Computed values

1. InAl3O6 in R3: DFT (r2SCAN) bulk modulus 225 GPa
2. Ti4CdAlC2 in P-6m2: PET-OMat-S (machine-learned potential) bulk modulus 123 GPa
3. SnSiO4 in Pc: DFT (PBEsol) bulk modulus 13 GPa
4. potassium bismuthate (KBiO3) in R-3: MACE-MPA-0 (machine-learned potential) bulk modulus 45 GPa
5. InGaS3 in R32: DFT (PBEsol) bulk modulus 87 GPa
6. ScZnAlO4 in Imma: rigid-ion Morse (force field) bulk modulus 193 GPa
7. Sn2GeSi in P3m1: SevenNet-l3i5 (machine-learned potential) bulk modulus 54 GPa
8. Hf3CN2 in P-3m1: DFT (PBE) bulk modulus 252 GPa